With DFT (PBEsol), we obtain for ScPtSi (space group Pnma) (r2SCAN structure, axes b < a < c) a v$_{F}$ (Fermi-surface average) of 4.99 ×10⁵ m/s.

Calculations on Ir(acac)(CO)$_{2}$/O$_{2}$ thermal ALD of Ir on Ir(111) with an additional NH$_{3}$ pulse after the O$_{2}$ step of each cycle (doses: 10 Pa for 2 s then 100 Pa for 10 s then 100 Pa for 10 s, with 5 s purges, acac: acetylacetonate) with a mean-field microkinetic model on RPBE//rev-vdW-DF2 (worse than guessing on published processes) (remark: this model missed its lab check; the model has no sink for the precursor's carbon, so any that stays limits growth; etching; that may be false, as this functional puts deposition too far uphill; etching may be this functional's error) yield a net Ir GPC at 300 °C of -4500 atoms/nm² and a net Ir GPC at 400 °C of -42000 atoms/nm².